Q: What does DD-PBE0 on HSE06 geometries give for the As$_{N}$–Vac$_{Ga}$ pair in wurtzite GaN in P6$_3$mc (charge -2, spin 1/2, about Cs symmetry, nucleus: Ga with 4 N at 1.87 to 1.97 Å, 3.38 Å from the atom with the most spin, mean of 2 alike)?
A: The ⁶⁹Ga quadrupolar coupling constant C$_Q$ is -25.1 MHz and the integrated spin magnetization in the atom's Voronoi volume is -0.001 electrons.

Q: What does PBEsol on HSE06 geometries give for Fe on Ga's site in beta-Ga2O3 in C2/m (charge +1, spin 2, on the Ga site with 6 O at a mean 2.00 Å, about C1 symmetry, nucleus: Ga with 4 O at 1.82 to 1.90 Å, 3.32 Å from the atom with the most spin) (remark: the ground state is unsure)?
A: The ⁶⁹Ga quadrupolar coupling constant C$_Q$ is 21.2 MHz and the integrated spin magnetization in the atom's Voronoi volume is 0.007 electrons.